trigonal CaInVCl₆ (P312, No. 149) was studied in r2SCAN+U+rVV10, where its local magnetic moment on V equals 1.76 Bohr magnetons. Within DFT-r2SCAN, tetragonal ScMoGe (P4/nmm, No. 129) is found to have a spectral reflectance R(λ) at 450 nm of 57 %, a spectral reflectance R(λ) at 550 nm of 50 %, a spectral reflectance R(λ) at 633 nm of 59 % and a spectral reflectance R(λ) at 650 nm of 60 %. Sr2LaGa11O20 (Cm) was studied in r2SCAN shifted to the HSE06 gap, where its direct optical absorption onset E_onset at 1 μm⁻¹ equals 4.76 eV, its theoretical absorption onset energy minus bandgap equals 0.20 eV, its direct optical absorption onset E_onset at 10 μm⁻¹ equals 5.58 eV, its α_dir(589 nm) equals 0.00 per μm and its ideal solar cell efficiency for a 0.5 μm thick absorber with direct absorption only equals 0.0 %. Within r2SCAN+rVV10, hexagonal SrBi₂O(BO₃)₂ (P6₃/m, No. 176) is found to have an energy spacing of the two uppermost valence bands of 0.04 eV. orthorhombic ZrAgSn (Pnma, No. 62) was studied in DFT-r2SCAN, where its number of electrons in occupied 5p states per Sn atom equals 3.2 and its normalized first moment of the occupied Sn 5p projected density of states about EF equals -3.23 eV. tetragonal K₂MnCl₄·2H₂O (I4̄2m, No. 121) was studied in DFT-HSE06, where its largest absolute integrated magnetization in any Mn atomic sphere equals 4.27 Bohr magnetons. Within DFT-r2SCAN, Y8Ge5Sb (I-4) is found to have a number of electrons in occupied 5s states per Sb atom of 1.5, a normalized first moment of the occupied Sb 5s projected density of states about EF of -10.07 eV, a number of electrons in occupied 5p states per Sb atom of 3.8 and a normalized first moment of the occupied Sb 5p projected density of states about EF of -3.23 eV. As3Se4 (R-3m) was studied in r2SCAN+rVV10, where its minimum As–Se interatomic distance equals 2.62 Å. monoclinic Tl₃Bi₂SbSe₆ (C2/m, No. 12) was studied in r2SCAN+rVV10, where its formation energy from the elements equals -0.46 eV per atom. hexagonal CaCuIn (P6̄2m, No. 189) was studied in DFT-r2SCAN, where its G-modulus equals 28.4 GPa, its E-modulus equals 72.8 GPa, its ν equals 0.28, its calculated density equals 5.50 g/cm^3, its K equals 55.6 GPa and its elastic anisotropy (universal index) equals 0.80. Sr3Mg2Au3In (Amm2) was studied in DFT-r2SCAN, where its magnitude of the In quadrupole coupling constant equals 59.9 MHz and its maximum indium nuclear quadrupole resonance (NQR) frequency equals 9.97 MHz. Within DFT-r2SCAN, EuAgIn (Imm2) is found to have a number of electrons in occupied 5d states per Eu atom of 1.6, a normalized first moment of the occupied Eu 5d projected density of states about EF of -2.36 eV, a number of electrons in occupied 4f states per Eu atom of 6.9, a normalized first moment of the occupied Eu 4f projected density of states about EF of -0.34 eV, a number of electrons in occupied 4d states per Ag atom of 9.8 and a normalized first moment of the occupied Ag 4d projected density of states about EF of -4.91 eV.